{"formula": "NiAuIn4", "sg": "P4/mmm", "xc": "OFR2", "remark": "doubtful: the cell and its end members may not have kept one structure", "mixing enthalpy with respect to Fm-3m AuIn2 and Fm-3m NiIn2 [meV atom⁻¹]": 1.573}
{"formula": "cubic NiAu3In8", "sg": "Pm-3m, No. 221", "xc": "GGA-PBEsol", "remark": "doubtful", "mixing enthalpy with respect to Fm-3m AuIn2 and Fm-3m NiIn2 [meV atom⁻¹]": 3.157}